First-principles data

film of cubic CdSe(110) on cubic Cu3TaS4(110) / r2SCAN+rVV10 / W_sep 0.586 J m-2 / shortest film–substrate distance 2.31 Å / interfacial dipole shift -0.267 eV
film of tetragonal TiAl(101) on fcc Ni(111) / r2SCAN+rVV10 / W_sep 4.74 J m-2 / shortest film–substrate distance 2.27 Å / contact potential difference -0.540 eV
Sr3Au on a-HfO2 / r²SCAN (remark: a learned potential made the glass) / work function of the separated electrode 2.57 eV
cubic SnF3(110)/tetragonal CuGaSe2(101) / r2SCAN+rVV10 with HSE06 band edges / valence band offset (film relative to the substrate) -2.20 eV / conduction band offset (film relative to the substrate) 0.406 eV
PbYTaO6 (space group C2/c, No. 15) / r²SCAN / total magnetic moment per atom 0.00 μB per atom
TeO2(101) (paratellurite structure) covered by Ag(001) / r2SCAN+rVV10 / separation between the metal and substrate slabs 2.31 Å
I41/amd ZrSiO4(100) on P21/m PbTi3O7(001) / r2SCAN+rVV10 with HSE06 band edges / valence band offset (film relative to the substrate) -1.42 eV / conduction band offset (film relative to the substrate) 1.79 eV
Lu3Si5 on SiGe(001) / r2SCAN with HSE06 band edges / Ec − EF at the interface 0.252 eV / EF − Ev at the interface 0.782 eV
Er2Ir6B (space group Fm-3m, No. 225), (110) surface / GGA-PBEsol / surface energy σ 2.70 J m-2
film of Heusler Co2MnGe(110) on L21 Co2FeAl(110) / r2SCAN+rVV10 / W_sep 5.21 J m-2 / shortest film–substrate distance 2.44 Å / contact potential difference -0.154 eV
orthorhombic FeAl6(001)/cubic ZnS(110) / r2SCAN+rVV10 with HSE06 band edges (remark: this method failed a lab check: a barrier's change between two metals on one substrate) / Ec − EF at the interface 1.31 eV / EF − Ev at the interface 2.09 eV
film of rock-salt MgO(100) on orthorhombic Ba2PdF6(100), fit 2 / r2SCAN+rVV10 / W_sep 0.560 J m-2 / shortest film–substrate distance 2.05 Å / interfacial dipole shift -0.00638 eV
P-6m2 NbN(10-10) on Pnma SrHfO3(010) / r2SCAN+rVV10 / shortest film–substrate distance 2.20 Å / interfacial dipole shift 1.45 eV
cubic BaF2(111)/fluorite CaF2(110), fit 2 / r2SCAN+rVV10 with HSE06 band edges / valence band offset (film relative to the substrate) 0.430 eV / conduction band offset (film relative to the substrate) -0.227 eV
film of PbFCl-type CaHBr(001) on tetragonal ZrO2(100) / r2SCAN+rVV10 / W_sep 0.322 J m-2 / shortest film–substrate distance 3.22 Å / interfacial dipole shift -0.149 eV
interface between a-Sc0.7Y0.3O1.5 and 4H-SiC / r²SCAN (remark: a learned potential made the glass) / insulator density 4.02 g/cm3 / insulator ε∞ 3.95
film of bcc Li(100) on cubic CaO(100) / r2SCAN+rVV10 (remark: this method failed a lab check: work of separation) / W_sep 1.03 J m-2
rock-salt zirconium monocarbide (space group Fm-3m, No. 225) / r²SCAN / total magnetic moment per atom 0.00 μB per atom
LuBO3 (space group P63/m) / DD-RSH-CAM with spin-orbit coupling / theoretical excess of the smallest direct bandgap over the fundamental bandgap at the DD-RSH-CAM level 0.01 eV
Fm-3m Al(110) on Cmcm Sr3Sn2O7(100), fit 2 / r2SCAN+rVV10 / shortest film–substrate distance 1.77 Å / interfacial dipole shift 3.14 eV
bilayer with PtSTe on top of PtSeS / r2SCAN+rVV10 / E_bind 15.8 meV/Å^2 / separation between the two sheets 3.50 Å / dipole-induced potential step at the interface -0.415 eV
film of β-W(110) on fcc Cu(110), fit 2 / r2SCAN+rVV10 / W_sep 4.39 J m-2 / shortest film–substrate distance 2.44 Å / contact potential difference 0.179 eV
film of cubic BaF2(111) on rhombohedral CdCl2(0001), fit 2 / r2SCAN+rVV10 / W_sep 0.195 J m-2 / shortest film–substrate distance 2.97 Å / interfacial dipole shift 0.302 eV
film of cubic TiCoSb(110) on SiO2(100) [I-42d] / r2SCAN+rVV10 / shortest film–substrate distance 1.88 Å
orthorhombic SrHfO3(101)/cubic Cu3NbSe4(100) / r2SCAN+rVV10 with HSE06 band edges / valence band offset (film relative to the substrate) -1.53 eV / conduction band offset (film relative to the substrate) 2.07 eV
ZnMnO2 (space group Pna21, No. 33) / r²SCAN / cell volume per atom 12.4 Å³ per atom
cubic CaO(100)/orthorhombic InOF(011) / r2SCAN+rVV10 with HSE06 band edges / valence band offset (film relative to the substrate) 1.44 eV / conduction band offset (film relative to the substrate) 3.61 eV
film of cubic ScPd3(100) on cubic CaS(100), fit 2 / r2SCAN+rVV10 (remark: this method failed a lab check: work of separation) / W_sep 1.30 J m-2
film of hexagonal Hf(0001) on hexagonal Ta2AlC(0001), fit 2 / r2SCAN+rVV10 / W_sep 4.72 J m-2 / shortest film–substrate distance 2.78 Å / contact potential difference -0.529 eV
CdIn2GeN4 (space group Pmn21, No. 31) / r²SCAN / cell volume per atom 14.3 Å³ per atom
Fm-3m Ir(111) on P42/nmc ZrO2(101) / r2SCAN+rVV10 (remark: this method failed a lab check: work of separation) / W_sep 1.58 J m-2
film of hexagonal Pt2B(0001) on hexagonal WSe2(0001) / r2SCAN+rVV10 / shortest film–substrate distance 2.73 Å / interfacial dipole shift 0.830 eV